DFT results

GaInO₄Zn [P2/m], nitrogen–silicon defect pair (N_O–Si_Ga), Ga and Zn ordered in rows, charge +1, spin 1/2, on the O site with 2 Ga and 2 Zn at a mean 2.03 Å, about C1 symmetry, nucleus: O with 1 Si at 1.69 Å and 3 In at 2.27 to 2.32 Å, 2.6 Å from the atom with the most spin | HSE06 | ¹⁷O Fermi contact term: -9.89 MHz | ¹⁷O anisotropic HFCC A_aniso (A∥ = A_iso + 2A_aniso): -7.18 MHz | CQ(¹⁷O): -2.39 MHz | EFG asymmetry parameter η: 0.30 | N↑ − N↓ in the atom's Voronoi cell: 0.039 electrons | net s-electron spin within the atom's projector augmented-wave sphere: 0.001 electrons
bare Ru(0001), trimethylaluminium adsorbed on a full inhibitor layer of bis(dimethylamino)dimethylsilane (bound by SiMe2(NMe2)2 → SiC6H17N2* + ½ H2; 1.9 per nm²), 1.57 nm² cell | transition-state theory on rev-vdW-DF2//r2SCAN+rVV10 (remark: not checked against measurements; with estimated vibrations) | activation energy for molecular desorption from the Arrhenius equation at 250 °C: 0.96 eV | lg(k_des/s⁻¹), molecular desorption, T = 150 °C: 7.1 | lg(k_des/s⁻¹), molecular desorption, T = 250 °C: 9.3 | lg(k_des/s⁻¹), molecular desorption, T = 350 °C: 10.7
NHN* → N₂* + H* on W(110) | rev-vdW-DF2 (remark: this method missed its lab check) | intrinsic activation energy of the surface step, from the adsorbed reactant: 1.19 eV
grain boundary diffusion of Si along the Σ5 (310)[001] symmetric tilt grain boundary in fcc Cu | r2SCAN (remark: this method missed its lab check) | energy barrier for migration along [001] of the pair formed by Si on a Cu site and a Cu vacancy: 0.72 eV | energy barrier for migration along [1-30] of the pair formed by Si on a Cu site and a Cu vacancy: 0.99 eV | migration energy of the Si interstitial or interstitialcy along [001]: 0.47 eV | migration energy of the Si interstitial or interstitialcy along [1-30]: 1.02 eV
(223) Ir surface [Fm-3m], unreconstructed (111) vicinal | PBEsol (remark: not checked against measurements) | E_vac − EF: 5.47 eV; vs experiment: Ir (fcc (A1), Fm-3m): work function 5.4 eV
amorphous silicon oxyfluoride (SiOF) whose F atomic fraction is 7% (represented by Si₃₆F₈O₆₈), one triplet O2 molecule, at rest in the deepest energy well of a single cell, centered 3.02 Å from the closest atom of the undisturbed matrix, with a closest contact of 3.02 Å between O and F | r2SCAN+rVV10 (remark: the glass is a bond-switching model; the search can miss sites where the gas takes an electron or reacts) | net molecular charge (Bader): -0.01 e | spin population on the molecule normalised to that of the free molecule: 0.99 | molecular bond length: 1.225 Å | maximum atomic displacement of the glass: 0.03 Å | glass-network distortion energy ΔE_dist: 0.00 eV
substitutional N on the O site in amorphous In-Ga-O (In:Ga = 1:1), n-type limit (EF at the CBM), chemical potentials set by ½N₂ and ½O₂, original first shell of the O site: Ga at 1.81 Å, In at 2.05 and 2.21 Å | HSE06 (remark: a learned potential made the glass; not checked against measurements, and a related check on crystals missed; one site in one model) | energy required to form the defect in charge state +1: 5.51 eV | energy required to form the defect in charge state -1: 3.95 eV
amorphous Al2O3 with 7.2 OH per nm², reaction [C6H5N]H* + AlMe3 → [C6H5N]AlMe2* + CH4 (AlMe3 = trimethylaluminium) at a full inhibitor layer of aniline (bound by aniline + OH* → C6H6N* + H2O; 4.5 per nm²), 1.11 nm² cell | r2SCAN+rVV10 (remark: one patch of a glass that a learned potential made; the slab has a lower form) | length of the reacting H–C bond in the transition-state structure: 1.41 Å | length of the reacting Al–N bond in the transition-state structure: 1.98 Å | length of the reacting N–H bond in the transition-state structure: 1.31 Å | length of the reacting Al–C bond in the transition-state structure: 2.11 Å
Cu₂O [Pn-3m], strontium atom occupying a copper lattice site | DD-RSH-CAM (remark: spin-orbit coupling matters here, and is left out; a less sure level; this method missed its lab check) | donor level (+/0) above Ev: 1.88 eV | donor level (+/0) below Ec: 0.46 eV
hydroxylated monoclinic ZrO2(-111), with 4.5 bridging OH per nm², reaction O-H* + HfCp(NMe2)3 → O-Hf(NMe2)3* + CpH (HfCp(NMe2)3 = (cyclopentadienyl)tris(dimethylamido)hafnium), 1.33 nm² cell | ωB97M-V//r2SCAN+rVV10 (remark: not checked against measurements; other bonds change too) | ΔE_rxn (separated reactants → adsorbed products): -3.11 eV | overall energy change of reaction from isolated reactants to isolated products: -2.48 eV | desorption energy of the gaseous by-product: 0.63 eV
AlN [P6₃mc], wurtzite-type, stretched along [2-1-13] with transverse and shear stresses relaxed to zero | r2SCAN | true stress in tension at 15% strain: 38.3 GPa | true stress in tension at 17.5% strain: 42.2 GPa | true stress in tension at 20% strain: 45.2 GPa | true stress in tension at 22.5% strain: 47.2 GPa | true stress in tension at 24.2% strain: 47.4 GPa | true stress in tension at 25% strain: 47.3 GPa
ordinary Si-Si bond close to the interface of SiO₂ with Si₀.₇₅Ge₀.₂₅(001) coherently strained to Si, 1.6 Å into the Si0.75Ge0.25 from interface 1, total charge 0, reaction: Si-Si + HF → Si-F + H-Si | r2SCAN + harmonic transition-state theory (remark: one path at one site in one model; the products have a lower arrangement; only H's modes are counted; no tunnelling; not checked against measurements) | deuterium kinetic isotope effect (kH/kD) for the backward reaction at 125 °C: 2.3 | deuterium kinetic isotope effect (kH/kD) for the backward reaction at 400 °C: 1.8